Simulation summary

ordered Sc$_{0.25}$In$_{0.25}$Al$_{0.5}$N [P$\bar{4}$m2, #115], (001) plane strained biaxially by +1.6% by hybrid DFT (HSE06) => computed VBM–CBM gap 3.12 eV
AlMoRh$_{2}$ [P4/mmm, #123] by OFR2 => mean atomic volume 13.7 Å³ per atom
half-Heusler NiSbZn by vdW-DF3-opt2 => mean atomic volume 17.1 Å³ per atom
ScIn3Se6 [R3m] by HSE06+D3(BJ) => computed lowest direct bandgap 1.363 eV
AlIrNbTi [F$\bar{4}$3m, #216] by PET-OMat-S (machine-learned potential) (remark: not the ground state) => mean atomic volume 15.9 Å³ per atom
Al$_{2}$Cd$_{2}$S$_{2}$Se$_{3}$ [P$\bar{3}$m1, #164] by MGGAC => conduction-band effective mass 0.37 m_e
pyrite-type cadmium peroxide by DFT (r2SCAN) => lowest ω$_{opt}$(Γ) (< 0 if imaginary) 81.16 cm^-1, average high-frequency dielectric constant 3.896, static refractive index n(0) averaged over directions 1.974, Δn (n$_{e}$ − n$_{o}$) 0.000
D022 InPd$_{3}$, at p = 7.5 GPa by DFT (PBEsol) (remark: without LO-TO splitting) => highest-frequency Γ mode without LO–TO splitting 228 cm^-1
AuKNaP [Ama2, #40] by DFT (PBEsol) (remark: doubtful: two programs disagree under PBEsol) => conduction-band effective mass 0.30 m_e
CSi$_{7}$ [Amm2, #38], -3% (010) biaxial strain, out-of-plane dimension fixed by DFT (LDA) => electronic DOS in a window of about ±0.2 eV centered on the Fermi energy 0.146 states/eV per atom
Hf$_{3}$NTa [Pm$\bar{3}$m, #221] by DFT (PBEsol) => lowest ω$_{opt}$(Γ) (< 0 if imaginary) 120.6 cm^-1
PbFCl-type FISr by DFT (PBEsol) => lowest ω$_{opt}$(Γ) (< 0 if imaginary) 57.45 cm^-1, average high-frequency dielectric constant 3.654, average κ$_{L}$ at 300 K 2.170 W/(m K), lattice thermal conductivity κ$_{⊥}$ (normal to c) at 300 K 2.961 W/(m K), lattice thermal conductivity in the c direction at 300 K 0.588 W/(m K), average κ$_{L}$ at 300 K (isotopically pure) 2.171 W/(m K)